First-principles data

crystal & symmetry & measured & method & result \\
\hline
CaBiO$_2$I & Amm2 & - & r2SCAN+rVV10 & density 6.05 g/cm³; energy above competing phases 51 meV/atom; cohesive energy 4.38 eV/atom \\
lithium metaborate & Cmc2$_1$ & LiBO2 (P21/c): formation enthalpy = -2.6745 eV/atom (298.15 K) & r2SCAN meta-GGA & formation energy -2.54 eV/atom \\
CaMnO3 & I4/mcm & - & r2SCAN+U & volume 10.3 Å³/atom \\
Zr$_2$Cu$_8$Be$_9$ & R$\bar{3}$m & - & r2SCAN meta-GGA & magnetic moment 0.00 μB/atom \\
ScCoH$_3$ & Cmcm & - & r2SCAN meta-GGA & magnetic moment 0.00 μB/atom \\
CuMnOF$_2$ & P$\bar{1}$ & - & r2SCAN+rVV10 & volume 11.7 Å³/atom \\
NbSeBr & R3m & - & r2SCAN meta-GGA & volume 24.4 Å³/atom \\
Ti$_3$PdPt$_2$Sn$_3$ & Imm2 & - & r2SCAN meta-GGA & volume 19.7 Å³/atom \\
chromium antimonate & I4$_1$md & - & PBE+U & calculated band gap 0.96 eV \\
LiSrP & P63/mmc & - & derived from G0W0 with the Wannier-Mott model (from r2SCAN) & calculated mismatch between the optical gap and 3.9 eV 1.41 eV \\
niobium tetrafluoride & I4/mmm & density = 4.01 g/cm³ (tetragonal, 298 K) & r2SCAN+rVV10 & density 4.29 g/cm³; energy above competing phases 21 meV/atom; cohesive energy 5.31 eV/atom \\
KNi$_4$Se$_3$ & P4/mmm & - & r2SCAN meta-GGA & volume 17.7 Å³/atom \\
Sr3Fe4CrO12 & C2 & - & r2SCAN+U & magnetic moment 0.00 μB/atom \\
Ta2CCl2 & R-3m & - & r2SCAN meta-GGA & calculated band gap 0.00 eV \\
SrIBr & P4/nmm & - & PBE0 & volume 35.2 Å³/atom \\
HgCl & P21/c & Hg2Cl2 (I4/mmm): density = 7.15 g/cm³ (298 K), cohesive energy = 631.21 kJ/mol, or 1.6355 eV per atom (298 K) & r2SCAN+rVV10 & density 7.52 g/cm³; energy above competing phases 39 meV/atom; cohesive energy 1.73 eV/atom \\